Calculated properties

SnSi2Ge (Cm); HSE06; volume 24 Å³/atom